r²SCAN run on HfCdMg2 (P4/mmm) finished: formation energy = 0.04 eV/atom
BEEF-vdW run on LiMnSbO (Pmma) finished: formation energy = -1.08 eV/atom